DFT results

With r2SCAN meta-GGA, we obtain for Br on O's site in wurtzite BeO (space group P63mc) (remark: may be far off, from a poor partition) a Bader charge of the Br atom (defect charge +1) of -0.86 e, a Bader charge of the Br atom (defect charge 0) of -0.87 e and a Bader charge of the Br atom (defect charge -1) of -0.88 e.
With r2SCAN meta-GGA, we obtain for a substitutional Br impurity at the O site (Br_O) in TiZrPb₂O₆ (space group R3m) (Wyckoff 9b, coordination shell 1 × Ti and 1 × Zr, mean distance 2.05 Å) a Bader charge of the Br atom (defect charge +1) of -0.62 e.